Simulation summary

GGA-PBEsol run on In2SbSe [P4/mmm] finished: magnetic moment = 0.00 Bohr magnetons per atom
r²SCAN run on BaRu2P2 [I4/mmm] finished: magnetic moment = 0.00 Bohr magnetons per atom
r²SCAN run on UNi4In [F-43m] (remark: the magnetic order is undecided) finished: magnetic moment = 0.00 Bohr magnetons per atom
r²SCAN run on Y2Fe2Co15 [R-3m] finished: magnetic moment = 1.60 Bohr magnetons per atom
r²SCAN run on Ti2AlB2 [P-6m2] finished: magnetic moment = 0.00 Bohr magnetons per atom
r2SCAN+rVV10 run on Sr3Ge2O7 [P21/c] finished: magnetic moment = 0.00 Bohr magnetons per atom
HSE run on ZrNb(PO4)3 [R3c] finished: magnetic moment = 0.00 Bohr magnetons per atom
r2SCANh run on Zn8Ga15WO32 [R-3m] (remark: the magnetic order is undecided) finished: magnetic moment = 0.05 Bohr magnetons per atom
r²SCAN run on LaPtGa [Pnma] finished: magnetic moment = 0.00 Bohr magnetons per atom
r²SCAN run on SmFe2B6 [Immm] (remark: 4f moments left out) finished: magnetic moment = 0.00 Bohr magnetons per atom
r²SCAN run on Sc8N7 [Fm-3m] finished: magnetic moment = 0.00 Bohr magnetons per atom
GGA-PBEsol run on Li5As4 [C2/m] finished: magnetic moment = 0.00 Bohr magnetons per atom
r²SCAN run on Hf3B4 [Immm] finished: magnetic moment = 0.00 Bohr magnetons per atom
r²SCAN run on MgSc6S8 [Fm-3m] finished: magnetic moment = 0.00 Bohr magnetons per atom
r²SCAN run on ThCu2Ge2 [C2/m] finished: magnetic moment = 0.00 Bohr magnetons per atom
r²SCAN run on NaNd(SO4)2 [P-1] (remark: 4f moments left out) finished: magnetic moment = 0.00 Bohr magnetons per atom
HSE run on CaGeO3 wollastonite [P-1] finished: magnetic moment = 0.00 Bohr magnetons per atom
r2SCAN+U run on K2Ni3F8 [R-3m] (remark: the magnetic order is undecided) finished: magnetic moment = 0.46 Bohr magnetons per atom
r2SCAN+rVV10 run on ordered K2SiTe0.125Se0.875S2 [Cm] finished: magnetic moment = 0.00 Bohr magnetons per atom
r²SCAN run on Gd2Sn [P63/mmc] finished: magnetic moment = 5.33 Bohr magnetons per atom
r²SCAN run on LiCu6Al3 [P21/m] finished: magnetic moment = 0.00 Bohr magnetons per atom
r²SCAN run on Y3Ni2Zn9 [Immm] finished: magnetic moment = 0.00 Bohr magnetons per atom
r²SCAN run on ZrTi2Co3 [P4/mmm] finished: magnetic moment = 0.47 Bohr magnetons per atom
r2SCAN+D4 run on As4Se3 [R-3m] finished: magnetic moment = 0.00 Bohr magnetons per atom
r²SCAN run on Sc3Ga [P63/mmc] finished: magnetic moment = 0.46 Bohr magnetons per atom
r²SCAN run on Ta2RhAl3 [P63/mmc] finished: magnetic moment = 0.00 Bohr magnetons per atom
r²SCAN run on Hf15NbC8N8 [P1] finished: magnetic moment = 0.00 Bohr magnetons per atom
r2SCAN+rVV10 run on ordered SnTe0.875S0.125 [R3m] finished: magnetic moment = 0.00 Bohr magnetons per atom
rev-vdW-DF2 run on In2SeS [P3m1] finished: magnetic moment = 0.00 Bohr magnetons per atom
r²SCAN run on ScPtAl2 [Cmcm] finished: magnetic moment = 0.00 Bohr magnetons per atom
r2SCAN+rVV10 run on Zn2(PO4)(OH) [P-1] finished: magnetic moment = 0.00 Bohr magnetons per atom
r2SCAN+U run on Cr8Hf7WF48 [I4/mmm] (remark: the magnetic order is undecided) finished: magnetic moment = 0.22 Bohr magnetons per atom